Calculated properties

With PBEsol, we obtain for SnPb5S6 (space group P2/m) a formation energy from the elements of -0.53 eV/atom. With PBEsol, we obtain for Ti6TlInN2 (titanium thallium indium nitride) (space group P4/mmm) a formation energy from the elements of -0.95 eV/atom. With optB86b-vdW, we obtain for the Ni-Pd-In compound NiPdIn2 (space group Pmm2) (remark: doubtful: it includes the strain energy of another functional's geometry) a formation energy from the elements of -0.28 eV/atom. Experiment gives SiC (cubic, beta, F-43m) a formation enthalpy of -65.3 kJ/mol (298.15 K). Calculations on 84R-carborundum (space group R3m) with LDA yield a formation energy from the elements of -0.26 eV/atom.